Crystal  System  Theory  Remark  Shortest bond length Ti-I [Å]  Longest bond length Ti-I [Å]  Shortest bond length Ti-N (to the surface) [Å]  Longest bond length Ti-N (to the surface) [Å]  Height above the adsorbate-free surface's top heavy atom [Å]
TiN(111) with a complete NH monolayer at the would-be N positions  Ti atom (in I3Ti; bonded to 3 I, and to 3 N of the surface) of the adsorbed product of the step N-H* + TiI4 → N-TiI3* + HI, adsorption density 1.08 nm⁻²  r²SCAN+rVV10  an idealized termination; the product may have lower forms  2.75  2.97  1.91  2.16  1.3